| formula | space group | case | functional | remark | result |
|---|---|---|---|---|---|
| bare monoclinic ZrO2(-111) | - | reaction SiH3(NiPr2) → SiH3* + NiPr2* (dissociative adsorption), calculated in a cell of 1.33 square nanometers | HSE06-D3(BJ)//r2SCAN+rVV10 | - | calculated thin-slab Eg including surface states prior to reaction 5.25 eV; highest occupied level of the slab relative to the vacuum level before the reaction -7.57 eV; lowest unoccupied energy level of the starting slab with respect to vacuum -2.32 eV; calculated band gap of the thin slab at the transition state (surface states included) 3.28 eV; calculated gap between the highest occupied and lowest unoccupied levels of the thin slab bearing the adsorbed products (surface states included) 4.15 eV |
| monoclinic HfO2 | P21/c | C on O's site next to Si on Hf's site, on the O site with 4 Hf neighbours at a mean 2.20 Å, net spin 1 μB at charge +1 and 0 μB at charge 0 | HISS | it has rearranged away from the named sites; one charge is never the lowest (negative U); such values missed their lab check | reorganisation energy λ for q = +1, starting at the q = 0 equilibrium geometry 1.31 eV; dimensionless Huang–Rhys coupling constant S for the defect relaxing in charge state +1 from its charge 0 geometry 34; effective phonon frequency ħΩ for charge state +1 in the +1/0 configuration coordinate diagram 33 meV; reorganisation energy λ for q = 0, starting at the q = +1 equilibrium geometry 1.23 eV; dimensionless Huang–Rhys coupling constant S for the defect relaxing in charge state 0 from its charge +1 geometry 34; effective phonon frequency ħΩ for charge state 0 in the +1/0 configuration coordinate diagram 31 meV |
| α-cristobalite SiO2(101) with 4.9 single silanols per nm² | - | reaction O-InMe2* + MeNH2 → O-InMe(NHMe)* + CH4 (co-reactant's ligand exchange; following O-H* + InMe3 → O-InMe2* + CH4; the grafted In is bonded to one O and one OH of the surface), 1.63 nm² cell | r2SCAN+rVV10 | this method missed its lab check on barriers | E(TS) − E(adsorbed reactants) 1.13 eV; transition-state energy relative to the separated reactants 0.08 eV |
| unmodified silver (111) | - | ordered monolayer of the thiol C11H25NS (R-SH → RS* + ½ H2, R = 11-aminoundecyl), coverage 3.97 molecules nm⁻², 2 per surface cell | BEEF-vdW on rev-vdW-DF2 geometries | not checked against measurements; without the metal adatoms that real thiolates bind | reaction energy per molecule relative to the uncoated surface and gas-phase molecules (negative = favorable) -1.05 eV |
| ZnO | P63mc | Sn on Zn's site at the threading mixed (a+c) dislocation, Burgers vector 1/3⟨11-23⟩, line along [0001], glide plane (1-100), lowest core structure found, one defect per 10.4 Å of line | r2SCAN | - | nearest-neighbor distance of Sn at the dislocation core, charge state +2 2.00 Å; Löwdin atomic charge of Sn at the dislocation core (defect charge state +2) 1.56 e; core-centre distance of the minimum-energy site, charge +2 1.0 Å; excess Voronoi volume of its most stable site in the clean dislocation core, for charge state +2 -8.4 % |
| neutral aqueous hydrolysis of Si(OH)3-F at the Si–F bond | - | associative mechanism, in pure water, 4 extra water molecules treated explicitly | r2SCAN-D4/SMD//B3LYP-D4 | this method missed its lab check; the change with temperature is unreliable | per-bond log10 TST rate (rate in s⁻¹) in water alone at T = 80 °C 2.1; per-bond log10 TST rate (rate in s⁻¹) in water alone at T = 160 °C 2.1 |
| the reaction H2* → 2 H* on Rh(111) precovered with 1.9 hfac per nm² | - | 1.57 nm² cell, hfac: hexafluoroacetylacetonate | rev-vdW-DF2 | not checked against measurements | reaction energy E_rxn, non-interacting separate adsorbates -0.47 eV |
| single Os adatom on uncoated TiN(100) | - | - | RPBE | the same calculation in r2SCAN+rVV10 missed its lab check on metal adatoms; the program warned about an electronic state | adatom binding energy relative to the free atom (negative = bound) -3.658 eV |